DFT results

## tetragonal Ca$_3$PN$_3$ [No. 123]
HSEsol results
bulk modulus K: 82 GPa